{"compound": "ScV2CoH6", "space_group": "Amm2", "method": "PBE", "cell volume per atom [Å^3/atom]": 7.5}
{"compound": "Pb2ZrTiO6", "space_group": "R3m", "method": "MACE-MPA-0 (machine-learned potential)", "heat of formation [eV/atom]": -2.52}
{"compound": "CdSeO₃", "space_group": "Pnma, No. 62", "system": "lattice parameters set to CdSnO₃ values", "method": "PBEsol", "average nearest-neighbour interatomic distance [Å]": 2.096, "mean distance d_avg of the 6 nearest atoms from the Se site [Å]": 2.063}
{"compound": "potassium thallium chromium fluoride KTl₂CrF₆", "space_group": "Fm3̄m, No. 225", "method": "PBE+U", "heat of formation [eV/atom]": -2.69}
{"compound": "cobalt zinc iron oxide Co₃ZnFe₈O₁₆", "space_group": "P4̄m2, No. 115", "method": "r2SCAN", "maximum site-projected spin moment [μB]": 4.120}
{"compound": "intermetallic MgZr", "space_group": "P6̄m2, No. 187", "method": "PBEsol", "cell volume per atom [Å^3/atom]": 21.6}
{"compound": "ordered SrTi₀.₅Zr₀.₅S₃", "space_group": "P4/mmm, No. 123", "method": "PBEsol", "heat of formation [eV/atom]": -1.64}
{"compound": "ordered Sn₀.₅Si₁.₅GeC", "space_group": "Pmm2, No. 25", "system": "under biaxial strain of +2.4% in the (001) plane, other dimensions fixed", "method": "rSCAN", "electronic DOS in a window of about ±0.2 eV centered on the Fermi energy [states/eV per atom]": 0.254}